1. CaY2In9 (space group P4/mmm), Sn substituting for In (site 1 of 4), 1 in 18: GGA-PBEsol substitutional energy -0.09 eV